the reactant complex of the gas-phase protolysis TiBr4 + CH3CH(CH3)OH → Ti(CH3CH(CH3)O)Br3 + HBr, singlet by ωB97X-D3(BJ) -> S − S(separated reactants) at 298 K and 1 bar -163.2 J/(mol K), sum of Hirshfeld charges on the atoms of the first reactant -0.22 e